Simulation summary

At the r2SCAN level, double perovskite Sr2LuNbO6 shows a volume per atom of 13.8 Å³ per atom.
According to r2SCAN+rVV10, Cs6Dy21S34Cl (C2/m, monoclinic) has a me* at 17° from [101] of 0.57 mₑ, an effective mass of electrons along the crystallographic b axis of 0.63 mₑ and a me* at 2° from [10−1] of 0.70 mₑ.
At the r2SCAN+rVV10 level, C10H10AuN2O2S8 (P2_1/c, monoclinic) shows an orbital-resolved DOS at EF for N 2p (eV⁻¹ per N atom) of 0.059, an orbital-resolved DOS at EF for H 1s (eV⁻¹ per H atom) of 0.002, an orbital-resolved DOS at EF for Au 5d (eV⁻¹ per Au atom) of 0.085, an orbital-resolved DOS at EF for C 2p (eV⁻¹ per C atom) of 0.12, an orbital-resolved DOS at EF for O 2p (eV⁻¹ per O atom) of 0.012 and an orbital-resolved DOS at EF for S 3p (eV⁻¹ per S atom) of 0.33.
According to r2SCAN, Sr3Pd8Au (R-3m, rhombohedral) has an unscreened Drude plasma energy of 2.67 eV, a minimum unscreened plasma energy over polarizations of 1.97 eV, an energy of the lowest plasmon mode of 8.94 eV, a plasmonic quality factor −ε1/ε2 at 633 nm of 0.18, a solar energy absorption of an opaque layer of 43 % and a daylight transmission at 10 nm thickness of 26 %.